{"compound": "SmAuBi2", "space_group": "P4/nmm", "method": "PBEsol", "f → unoccupied band transition energy within Hubbard-I [eV]": 6.2}